- O-precovered Ru(0001) (0.25 ML, hcp sites, 2×2), F atom (bonded to C; one of 6 alike) of intact adsorbed hexafluoroacetylacetone (enol), adsorbate coverage of 0.99 per nm²: PBEsol ΔSCF on r2SCAN+rVV10 geometries (remark: not checked against measurements) core-level F 1s binding-energy shift (relative to F bonded to C in gaseous Hhfac, a mean over 6 such atoms, after adding the adsorbate-free surface's work function) -1.92 eV
- gaseous Te(NH2)(NHtBu), name: amido(tert-butylamido)tellurium: G0W0@ωB97X-D3(BJ)//ωB97X-D3(BJ) (remark: not checked against measurements) binding energy of occupied level 2, counted from the highest, with levels of like energy grouped 8.9 eV, binding energy of occupied level 3, counted from the highest, with levels of like energy grouped 10.2 eV, binding energy of occupied level 4, counted from the highest, with levels of like energy grouped 11.1 eV, binding energy of occupied level 5, counted from the highest, with levels of like energy grouped 12.0 eV, binding energy of occupied level 6, counted from the highest, with levels of like energy grouped 12.3 eV, binding energy of occupied level 7, counted from the highest, with levels of like energy grouped 13.1 eV
- individual C atom on the (110) surface of Rh: transition-state theory on RPBE with PBEsol's prefactor (remark: the same calculation in r2SCAN+rVV10 missed its lab check on barriers) hopping rate per path in the easiest direction at 25 °C 0.094 s⁻¹, hopping rate per path in the easiest direction at 100 °C 67 s⁻¹, hopping rate per path in the easiest direction at 250 °C 120000 s⁻¹, hopping rate per path in the easiest direction at 400 °C 8.2e+06 s⁻¹
- IrAl (space group Pm-3m, #221), O at a vacancy of Ir near Ir on Al's site: r²SCAN displacement of the O atom from the nearest ideal Ir lattice site 1.19 Å